When Fr2RbTaPo4 (I-42m) is calculated with r²SCAN with spin–orbit coupling, the SOC-induced valence-band spin splitting is 1 meV, the spin-splitting parameter α of the valence band is 0.10 eV Å, the conduction-electron spin splitting is 4 meV and the k-linear conduction-band spin-splitting coefficient is 0.15 eV Å.